Compound  Symmetry  System  Theory  Remark  Result
CaGe2O5  Pbam, #55  Au(Ge) (6-fold site), on 1 of 8 sublattice sites  HSE06 hybrid DFT  -  calculated widest gap near the Fermi level 1.728 eV; calculated gap between filled and empty levels 1.728 eV; net spin moment of the cell 1 μB; largest spin moment on one atom 0.365 μB
wurtzite-stannite Cu2ZnGeS4  Pmn21, #31  Pt(Cu), on 1 of 8 sublattice sites  r²SCAN+rVV10  -  net spin moment of the cell 1 μB; largest spin moment on one atom 0.337 μB
RbAgPtF6  P312  neutral Ag interstitial, 27-atom cell, from the pure elements  r2SCAN meta-GGA  -  formation energy 1.51 eV
ZrTi2Sn2S10  C2/m, #12  -  SOGGA  doubtful: it includes the strain energy of another functional's geometry  formation energy -0.96 eV/atom